HfTi3C2 (P-3m1), neutral Hf vacancy, 36-atom cell, from the pure elements by PBEsol => defect formation energy 4.9 eV
ordered CdSe0.125Te0.875 (P3m1) by LDA => computed widest gap near the Fermi level 0.293 eV, computed gap between filled and empty levels 0.293 eV